- TiMnCoGa intermetallic (space group F-43m): r²SCAN K0 131 GPa
- La2NbIr4Ge3 (lanthanum niobium iridium germanide) (space group P-4m2): r²SCAN K0 163 GPa
- Sr2RuO4 (space group I41/acd): r²SCAN K0 145 GPa
- C18H10F2N2O4 (space group P-1): r²SCAN+rVV10 K0 13 GPa
- RbTmS2 (rubidium thulium sulfide) (space group R-3m): r²SCAN+rVV10 K0 51 GPa
- ZrCoSi2 (zirconium cobalt silicide) (space group Immm): r²SCAN K0 168 GPa
- LaB5O9 (space group P21/c): r²SCAN K0 96 GPa
- CrIr3 intermetallic (space group Pm-3m): r²SCAN K0 315 GPa